First-principles data

[HSE06 ΔSCF] Al2O3 on GaN(0001), Al atom (bonded to 1 H at 1.66 Å and 5 O at 1.80 to 2.01 Å; bonded to the added H; 3.6 Å into the amorphous Al2O3 from the interface at the N face (000-1) of GaN) at interstitial H (charge -1; 3.2 Å into the amorphous Al2O3 from the interface at the N face (000-1) of GaN) in a stack (remark: atoms' shifts narrowly missed their lab check; one small model of the interface; the glass has partly ordered; includes a wider rearrangement of the stack; the frozen core made Al's shifts 12% off in test molecules): Al 2p core-level shift relative to the same atom in the defect-free structure = -0.91 eV
[rev-vdW-DF2] hydroxylated α-cristobalite SiO₂(101) (single silanols, 4.9 OH/nm²), band of the O-H stretch of OH bonded to Ru and Si (one mode per cell) at the reacting site before the step O-Ru(C5H5)* + H2O → O-Ru(OH)* + CpH (earlier: RuCp2 binds at O-H and loses Cp as CpH), lateral cell size 1.6 nm²: average bond length for the stretching mode = 0.974 Å
[r2SCAN on HSE06 geometries] monoclinic ZrO2 in P21/c, Ga on Zr's site next to Nb on Zr's site, charge -1, spin 1/2, about C1 symmetry, nucleus: O with 3 Zr at 2.15 to 2.27 Å and 1 Nb at 2.25 Å, 2.25 Å from the atom with the most spin (remark: in a test radical the isotropic part was over 25% off the all-electron value): ¹⁷O A_iso = -1.75 MHz, ¹⁷O dipolar hyperfine coupling T (A∥ = a_iso + 2T) = -2.48 MHz
[r2SCAN on HSE06 geometries] wurtzite GaN in P63mc, Ca on Ga's site next to S on N's site, charge +1, spin 1/2, about Cs symmetry, nucleus: Ga with 4 N at 1.90 to 2.02 Å, 2.02 Å from the atom with the most spin (remark: the isotropic part lacks core polarization; in a test radical the isotropic part was over 25% off the all-electron value): Fermi contact term for ⁶⁹Ga = -63.0 MHz, b(⁶⁹Ga) (axial hf term, A∥ = a + 2b) = -2.26 MHz
[HSE06+D3(BJ)//r2SCAN+rVV10] a 4-atom W cluster on Si(111), with one CH3 on each top Si atom, lowest form found, unreacted with the surface (remark: the same calculation in r2SCAN+rVV10 missed its lab check; the intact adatom is only metastable; rests on an intact structure that is metastable against reacting with the surface): energy per atom to break the cluster up completely into isolated adatoms on the surface = 2.98 eV
[r2SCAN meta-GGA] a-InGaZnO (In:Ga:Zn = 2:3:1), O atom (bonded to 4 In; to 3 In without the defect; 3.41 Å from the defect) at an O vacancy with one H 4.2 Å away (charge -1; as H on metal; the missing O was bonded to 2 In and 2 Ga; the metals nearest to the vacant site are In at 1.6 Å, Zn at 1.8 Å, Ga at 1.9 Å, Ga at 3.1 Å and Ga at 3.6 Å) (remark: not checked against measurements; a learned potential made the glass; it may ionize in a larger cell; metals trap two of the electrons, and in HSE06 such forms are almost never as stable as charge +1; without the cell's charged background, about 0.2 eV higher per unit of positive charge; with the core hole its sign may differ): ΔE_B(O 1s, initial state) with respect to the pristine-film O average = -0.31 eV, initial-state oxygen 1s core-electron binding energy minus that of the same atom without the defect = 0.14 eV
[transition-state theory with Eckart tunneling on ωB97M-V//ωB97X-D3(BJ)] gas-phase protonolysis CpNi(NO) + N₂H₄ → Ni(NH₂NH)(NO) + CpH (remark: this method missed its lab check on rates; spin-contaminated): log10 of the per-collision reaction probability at 100 °C in the high-pressure limit = -23.6, log10 of the per-collision reaction probability at 200 °C in the high-pressure limit = -19.4, log10 of the per-collision reaction probability at 300 °C in the high-pressure limit = -16.7, log10 of the per-collision reaction probability at 400 °C in the high-pressure limit = -14.7
[rev-vdW-DF2] bare molybdenum (110) substrate, band of the Si-Cl stretch of Cl bonded to Si (mixed with the symmetric Mo-Si stretch of Si bonded to Cl and three Mo; one mode per cell) at the reacting site after the step SiH2Cl2 → SiH2Cl* + Cl*, lateral cell size 1.1 nm² (remark: the product may have lower forms): average bond length for the stretching mode = 2.071 Å
[rev-vdW-DF2] reaction Rh(C2H4)2(acac)* → Rh(C2H4)2* + acac* on Rh(211) precovered with 11.2 B per nm², 1.78 nm² cell, acac: acetylacetonate: Rh-O bond length in the transition state (breaking bond) = 2.52 Å, magnitude of the TS imaginary frequency with the slab atoms held fixed = 36 1/cm, total net Bader charge of the adsorbed species in the TS geometry = -0.84 e
[r2SCAN meta-GGA] amorphous In-Ga oxide (In:Ga = 2:1), O atom (bonded to 2 In and 1 Ga at 1.90 to 2.21 Å), defect-free, quenched sample 3 (remark: such values missed their lab check; a learned potential made the glass): ¹⁷O quadrupolar coupling constant C_Q = 4.52 MHz, η_Q = 0.73
[ωB97M-V/C-PCM//B3LYP-D4] wet-etch step in which aqueous HF₂⁻ breaks the Ge-O bond of the GeO₂ cluster model Ge(OH)₃-OGe(OH)₃, associative attack at 1 molar etchant, with 3 more water molecules included explicitly (remark: this method missed its lab check): ΔG for forming the first intermediate, an adduct, from the separate reactants at 25 °C = -12.5 kJ mol⁻¹
[rev-vdW-DF2] the reaction SiF3I* → SiF3* + I* on Si-terminated HfSi(210) (axes b < c < a) (remark: not checked against measurements): reaction energy with each species adsorbed separately = -1.46 eV